DFT results

elementary step Al(CH3)3Cl(ads) + Cu(ads) → Al(CH3)2Cl(ads) + Cu(CH3)(ads) on θ-CuAl2(001) with Al termination
functional: r2SCAN+rVV10//rev-vdW-DF2
remark: this method puts whole depositions too far uphill; the surface itself rearranges
energy change of the surface reaction, each species adsorbed on its own: -0.35 eV